{"formula": "anatase TiO2", "sg": "I41/amd", "case": "C migration by the interstitial mechanism, path: the lowest for long-range travel, charge +4", "xc": "r2SCAN meta-GGA", "remark": "not checked against measurements", "lowest principal value of the saddle's elastic dipole less the ground state's orientation average (positive if it expands the crystal) [eV]": 0.4, "middle principal value of the saddle's elastic dipole less the ground state's orientation average (positive if it expands the crystal) [eV]": 2.9, "highest principal value of the saddle's elastic dipole less the ground state's orientation average (positive if it expands the crystal) [eV]": 4.3}
{"formula": "corundum (Al2O3)", "case": "interstitial cobalt diffusion, path: the lowest for long-range travel within one plane, charge +1", "xc": "HSE06 hybrid DFT", "remark": "the supercell may bias an open shell's anisotropy; not checked against measurements", "lowest principal value of the saddle's elastic dipole less the ground state's orientation average (positive if it expands the crystal) [eV]": 2.5, "middle principal value of the saddle's elastic dipole less the ground state's orientation average (positive if it expands the crystal) [eV]": 8.2, "highest principal value of the saddle's elastic dipole less the ground state's orientation average (positive if it expands the crystal) [eV]": 17.0}
{"formula": "fcc Rh", "case": "diffusion of the Zr_Rh-V_Rh complex, path: the lowest for long-range travel", "xc": "DFT (PBEsol)", "remark": "this method missed its lab check", "lowest principal value of the saddle's elastic dipole less the ground state's orientation average (positive if it expands the crystal) [eV]": -2.9, "middle principal value of the saddle's elastic dipole less the ground state's orientation average (positive if it expands the crystal) [eV]": 3.8, "highest principal value of the saddle's elastic dipole less the ground state's orientation average (positive if it expands the crystal) [eV]": 15.1}
{"formula": "fluorite-type CoSi2", "sg": "Fm-3m", "case": "diffusion of the Mo_Co-V_Co complex, path: the lowest for long-range travel", "xc": "RPBE", "remark": "not checked against measurements", "lowest principal value of the saddle's elastic dipole less the ground state's orientation average (positive if it expands the crystal) [eV]": -1.0, "middle principal value of the saddle's elastic dipole less the ground state's orientation average (positive if it expands the crystal) [eV]": 7.1, "highest principal value of the saddle's elastic dipole less the ground state's orientation average (positive if it expands the crystal) [eV]": 11.6}